First-principles data

Compound	Case	Method	Remark	Zero-point correction to the reaction energy (from the separated reactants to the product) [eV]
H-terminated Si(001)-(2×1)	reaction SiHSiH3(g) + H* → SiH2(SiH3)* (insertion in a surface bond) at a surface Si atom, 2.36 nm² cell	r2SCAN+rVV10	a structure isn't fully relaxed	0.12